First-principles data

Crystal  Space group  System  Method  Result
BaCrF6  C2/m  (11-1) surface, ending in 2 F over BaCrF2  r2SCAN+U  sphere-integrated magnetic moment of the topmost chromium atoms 1.60 Bohr magnetons
CoGe  Pnma  (011) surface, ending in Ge over Co  DFT-r2SCAN  sphere-integrated magnetic moment of the topmost cobalt atoms 1.04 Bohr magnetons
U-Au-Al compound UAu2Al  Pnma  (100) slab, top layer U, then Al  DFT-r2SCAN  sphere-integrated magnetic moment of the topmost uranium atoms 2.73 Bohr magnetons
Ba2CuWO6  I4/mmm  (001) surface, ending in half a plane of Ba over O  DFT-r2SCAN  sphere-integrated magnetic moment of the topmost copper atoms 0.66 Bohr magnetons
magnesium molybdenum oxide MgMo2O5  Cmcm  (001) slab, top layer O, then Mo  r2SCAN+U  sphere-integrated magnetic moment of the topmost molybdenum atoms 0.78 Bohr magnetons
C12H12Cl4Cu2N6  C2/c  (001) slab, top layer H, then CH, H (out of CuH), C (out of C2H), C, Cl, N, C, CH (out of C2H), Cu (out of CuH), C and NH2Cl  r2SCAN+rVV10  sphere-integrated magnetic moment of the topmost copper atoms 0.57 Bohr magnetons
rubidium copper trichloride  C2/c  (100) slab, top layer RbCl, then Cl  DFT-r2SCAN  sphere-integrated magnetic moment of the topmost copper atoms 0.58 Bohr magnetons
Mn-Ir compound Mn3Ir  P63/mmc  (0001) slab, top layer Mn3Ir, then Mn3Ir  DFT-r2SCAN  sphere-integrated magnetic moment of the topmost manganese atoms 3.99 Bohr magnetons
gadolinium copper germanide GdCuGe  P63/mmc  (10-12) slab, top layer CuGe, then 2 Gd  DFT-r2SCAN  sphere-integrated magnetic moment of the topmost gadolinium atoms 7.12 Bohr magnetons
hafnium titanium antimonide Hf3TiSb2  Immm  (001) slab, top layer Hf, then Sb  DFT-r2SCAN  sphere-integrated magnetic moment of the topmost titanium atoms 0.76 Bohr magnetons
charge-ordered BaYCo2O5  -  (012) slab, top layer half a plane of O, then 2 O, 2 O, Co, Ba2Y2Co2, Co, 2 O, 2 O, 2 O and 2 O  DFT-r2SCAN  sphere-integrated magnetic moment of the topmost cobalt atoms 2.21 Bohr magnetons
strontium magnesium rhenium oxide Sr2MgReO6  C2/m  (31-1) slab, top layer O, then O  DFT-r2SCAN  sphere-integrated magnetic moment of the topmost rhenium atoms 0.26 Bohr magnetons